GGA-PBEsol predicts that Ru$_4$Ir$_5$Co$_3$ (space group P3m1) (remark: doubtful) has a total spin moment per cell of 11.86 μB.

GGA-PBEsol predicts that KAlSeTe (space group I212121) has a conduction-band effective mass of 0.24 m_e.